Computed values

β-Si3N4(0001) surface with 6.0 NH2 and 6.0 NH groups per nm², etch step (*N)SiF3 + HCl(g) → *NH + SiClF3(g) (HCl breaking the last Si-N back bond; once the site has reacted with 2 HF), 1.50 nm² surface cell
functional: r2SCAN+rVV10
length of the N–H bond formed in the reaction, in the product geometry: 1.01 Å